First-principles data

We ran TM on Ga substituting for Si in BaUSi2O8 (Cmcm) (1 in 4) and found that its net spin magnetisation per cell is 1.001 μ_B and its highest spin moment of any atom is 0.269 μ_B. When gallium-site tantalum in chalcopyrite CuGaS₂ (1 in 8) is calculated with SOGGA, the net spin magnetisation per cell is 1.926 μ_B and the highest spin moment of any atom is 1.013 μ_B. We ran r2SCAN meta-GGA on tungsten-site scandium in a sheet of WSe₂ (14.3% Sc) (remark: doubtful: the moment doesn't fit the electron count, so bands are partly filled on this k-mesh) and found that its net spin magnetisation per cell is 0.556 μ_B and its highest spin moment of any atom is 0.064 μ_B. We ran r²SCAN+rVV10 on Zn substituting for Cu in spinel GeCu2O4 (I41/amd) (1 in 8) (remark: not the ground state) and found that its net spin magnetisation per cell is 7 μ_B and its highest spin moment of any atom is 0.700 μ_B.